Calculated properties

r²SCAN predicts that ErPt2Si (Pnma) has a single-crystal elastic constant C11 of 250 GPa, a single-crystal elastic constant C12 of 135 GPa, a single-crystal elastic constant C13 of 115 GPa, a single-crystal elastic constant C22 of 352 GPa, a single-crystal elastic constant C23 of 113 GPa and a single-crystal elastic constant C33 of 204 GPa.
r²SCAN predicts that Tl2Ni(CN)4 (P21/c) has a single-crystal elastic constant C11 of 27.6 GPa, a single-crystal elastic constant C12 of 13.0 GPa, a single-crystal elastic constant C13 of 18.6 GPa, a single-crystal elastic constant C22 of 27.8 GPa, a single-crystal elastic constant C23 of 8.9 GPa and a single-crystal elastic constant C33 of 53.2 GPa.